First-principles data

[HSE06+D3(BJ)] VSn2Se6 in R-3, No. 148, isolated sheet, thickness 1 layer (remark: not the ground state; doubtful): work function Φ = 5.92 eV
[vdW-DF-C09] TiAg2Al, slab model of the (110) surface, around 8 Å in thickness: work function Φ = 4.09 eV
[PBEsol] VFeCo4B8 in C2/m: average volume per atom = 7.6 Å3/atom
[SevenNet-0 (machine-learned potential)] lanthanum lutetium oxide (LaLuO3) in P3m1, No. 156: ΔHf = -3.51 eV atom⁻¹
[PBEsol+DMFT] Ti5V3C2N2 in Cm, (010) surface, 10.2 Å film: largest long-lived d-shell local moment in the paramagnetic state = 1.685 μB, largest instantaneous d-electron local moment = 2.441 μB
[r2SCAN] V3Pd4 in P6/mmm, No. 191, neutral O at an interstitial site (O_i), Pd-rich limit, 28-atom supercell: formation energy E_f = -2.26 eV
[r2SCAN-L] CaPd2SiP in I4mm, No. 107, (100) facet, film thickness 8.2 Å (remark: doubtful: it includes the strain energy of another functional's geometry): specific surface energy = 1.12 J/m²
[PBEsol] ZrCuSi2 in P4/nmm: near-Fermi-level density of states (DOS, window half-width ≈ 0.4 eV) = 0.372 states/eV per atom
[HISS] VAlO3 in P21/m, No. 11, (100) facet, film thickness 14.7 Å (remark: not the ground state): total magnetic moment per atom = 0.40 μ_B/atom
[HISS] NiTa2Se6, Bi atom occupying a Se lattice site (BiSe) (site 2 of 3) in a sheet, 1-in-18 replacement (remark: doubtful): work function Φ = 5.28 eV
[PBEsol] ZrIrGa5 in P4/mmm, Li substituting for Ga (12-fold site), 1 in 20: near-Fermi-level density of states (DOS, window half-width ≈ 0.4 eV) = 0.359 states/eV per atom
[AM05] ScPd5Zn4 in P4/mmm, No. 123, (110) facet, film thickness 6.7 Å: near-Fermi-level density of states (DOS, window half-width ≈ 0.2 eV) = 0.355 states/eV per atom
[HSE06] Zn2STe in R3m, No. 160, P atom occupying a S lattice site (PS) (site 1 of 2), 1-in-8 replacement (remark: doubtful: it includes the strain energy of another functional's geometry): substitution energy E_sub = 1.97 eV
[r2SCAN] TaNb2Mo5C8 in Pm, No. 6: near-Fermi-level density of states (DOS, window half-width ≈ 0.4 eV) = 0.452 states/eV per atom, excess enthalpy over a mechanical mixture of Fmm2 Ta3NbC4 and Fmm2 NbMo3C4 = -0.586 meV atom⁻¹
[r2SCAN] VW3 in Fm-3m, No. 225, (110) facet, film thickness 6.6 Å: work function Φ = 4.86 eV
[r2SCAN] lithium iodate (LiIO3) in P3, No. 143: a = 5.457 Å, unit cell dimension c = 5.103 Å
[r2SCAN] Sc4Mn4Pb3Si in I4mm, No. 107: total magnetic moment per atom = 1.27 μ_B/atom
[PBEsol+D3(BJ)] GaAl3Sb4 in Pmm2, No. 25, neutral Al vacancy (VAl) (site 1 of 2), 32-atom host supercell, chemical potentials taken from the elemental phases (remark: doubtful: it includes the strain energy of another functional's geometry): formation energy E_f = 2.79 eV
[GFN1-xTB (tight binding)] ZrW2MoS8 in Cm, No. 8, neutral Li at an interstitial site (Li_i), 24-atom supercell (remark: doubtful: the cells may differ in a second way, such as a distortion that only some of them made, so their differences needn't come from the stated change): near-Fermi-level density of states (DOS, window half-width ≈ 0.4 eV) = 0.251 states/eV per atom
[HSE06] cubic BaSnO3 in Pm-3m, Se substituting for Sn, 1 in 8: substitution energy E_sub = 4.24 eV
[MACE-MPA-0 (machine-learned potential)] Zr2TiN3 in P-62c, No. 190: bulk modulus = 227 GPa
[PBEsol] Bi2Si3O8Br in P1, No. 1, distant pair: calculated largest energy gap near the Fermi level = 1.846 eV, calculated highest occupied to lowest unoccupied eigenvalue gap = 1.846 eV
[r2SCAN+rVV10] Co3PtNi3 in P63/m, No. 176, (10-10) facet, film thickness 11.5 Å: total magnetic moment per atom = 1.25 μ_B/atom
[r2SCAN+D3(BJ)] CaBi2S4 in R-3m, No. 166, isolated sheet, 2-layer stack: EA = 4.75 eV